Simulation summary

uncovered (110) face of molybdenum, surface Mo atom (bonded to 10 Mo, and to O of the adsorbate; 0.1 Å above the adsorbate-free surface's top heavy atom; one of 2 alike) beside intact adsorbed MeCHO, surface coverage 0.89 nm⁻² by r2SCAN on r2SCAN+rVV10 geometries => Mo Bader charge (ground state) 0.23 e, Bader charge of Mo with the core hole (hole charge included) -0.20 e, initial-state Mo 3d5/2 CLS range over like atoms (max − min) 0.14 eV